SnBaRb2Se4 (space group I-42m, #121) by r²SCAN+rVV10 shifted to the HSE06 gap → ordinary refractive index at 589 nm 2.39, c-axis refractive index at 589 nm 2.46
BaSnTe2 (space group P21/c) by r²SCAN+rVV10 shifted to the HSE06 gap → refractive index along the b axis at 589 nm 3.98, refractive index at 589 nm normal to the bc plane 4.02, c-axis refractive index at 589 nm 5.86
UBa2Tl3Te6 (space group C2/m, #12) by r²SCAN+rVV10 shifted to the HSE06 gap → refractive index for 589 nm light polarised at an angle of 12° to the a-axis 2.96, refractive index along the b axis at 589 nm 3.04, n(589 nm) at 31° from c 3.14
Sn2PaNa3S6 (space group C2/m, #12) by r²SCAN shifted to the HSE06 gap → RI (λ = 589 nm, ⊥ ab plane) 2.50, refractive index along the b axis at 589 nm 2.99, RI at 589 nm (along a) 2.99
UPb2Rb3Se6 (space group C2/m, #12) by r²SCAN+rVV10 shifted to the HSE06 gap → RI (λ = 589 nm, ⊥ ab plane) 2.54, n(589 nm) at 22° from the b axis 3.08, refractive index for 589 nm light polarised at an angle of 22° to the a-axis 3.09
TiCuF6 (space group C2/c, #15) by r²SCAN shifted to the HSE06 gap → refractive index at 589 nm normal to the bc plane 1.58, refractive index along the b axis at 589 nm 1.61, c-axis refractive index at 589 nm 1.61
MnTl2KBr6 (space group P-1, #2) by r²SCAN+U+rVV10 shifted to the HSE06 gap → n(589 nm) at 23° from the b axis 1.54, refractive index for 589 nm light polarised at an angle of 30° to the a-axis 1.87, n(589 nm) at 36° from c 1.97
LiMnRuO6 (space group C2) by r²SCAN shifted to the HSE06 gap → refractive index at 589 nm for light polarized nearly perpendicular to the ab plane 2.82, refractive index for 589 nm light polarised at an angle of 43° to the a-axis 3.63, n(589 nm) at 43° from the b axis 4.22
SnAgYS3 (space group P21/m, #11) by r²SCAN shifted to the HSE06 gap → n(589 nm) at 6° from c 3.26, refractive index along the b axis at 589 nm 3.43, RI at 589 nm (almost normal to the bc plane) 3.67
La6FeGe2S14 (space group P3) by r²SCAN shifted to the HSE06 gap → ordinary refractive index at 589 nm 2.49, c-axis refractive index at 589 nm 2.46
RuSeS (space group Fdd2, #43) by r²SCAN shifted to the HSE06 gap → RI at 589 nm (along a) 5.16, refractive index along the b axis at 589 nm 4.55, c-axis refractive index at 589 nm 4.35
Zn2Rb2Se2S (space group C2/m, #12) by r²SCAN+rVV10 shifted to the HSE06 gap → refractive index at 589 nm for light polarized nearly perpendicular to the ab plane 2.21, refractive index for 589 nm light polarised at an angle of 4° to the a-axis 2.30, refractive index along the b axis at 589 nm 2.32
Ti2Si2O7 (space group C2/m, #12) by r²SCAN+U shifted to the HSE06 gap → RI (λ = 589 nm, ⊥ ab plane) 1.83, refractive index along the b axis at 589 nm 1.85, RI at 589 nm (along a) 1.89
Ag2BiO3 (space group Pnn2) by r²SCAN shifted to the HSE06 gap → RI at 589 nm (along a) 2.98, refractive index along the b axis at 589 nm 2.69, c-axis refractive index at 589 nm 3.45
Y2ZrSe5 (space group Cmcm) by r²SCAN+rVV10 shifted to the HSE06 gap → RI at 589 nm (along a) 2.94, refractive index along the b axis at 589 nm 2.99, c-axis refractive index at 589 nm 3.28
TaGdCa2O6 (space group Pc, #7) by r²SCAN shifted to the HSE06 gap → n(589 nm) at 16° from c 1.96, refractive index along the b axis at 589 nm 2.00, refractive index for 589 nm light polarised at an angle of 18° to the a-axis 2.01